{"compound": "clean Si(001)-2×1, strained by +3.0% in its plane", "system": "neutral C atom on Si's site, 2.51 nm² surface cell", "method": "r²SCAN+rVV10", "remark": "a bare dimer is flat rather than buckled in some state; on this stretched face a flat dimer may be lower", "Hirshfeld charge of the C atom (in the top atomic layer) [e]": -0.30, "Hirshfeld charge of the C atom (in the second atomic layer) [e]": -0.27, "Hirshfeld charge of the C atom (in the third atomic layer (between the dimer rows)) [e]": -0.25, "Hirshfeld charge of the C atom (in the third atomic layer (under a dimer row)) [e]": -0.27, "Hirshfeld charge of the C atom (in the fourth atomic layer (between the dimer rows)) [e]": -0.25, "Hirshfeld charge of the C atom (in the fourth atomic layer (under a dimer row)) [e]": -0.28}